| Crystal | System | Theory | Relative contribution of the named vibration to the band [%] |
|---|---|---|---|
| α-cristobalite SiO2(101) with 4.9 single silanols per nm² | band of the bend of OH bonded to Si (mixed with the Si-O stretch of OH bonded to Si; motion of the slab's own bonds; the higher in wavenumber of 2 such; 4 modes per cell) at the reacting site before the step O-H* + SiPh(OMe)3 → O-SiPh(OMe)2* + MeOH, 1.6 nm² cell | r²SCAN+rVV10 | 59 |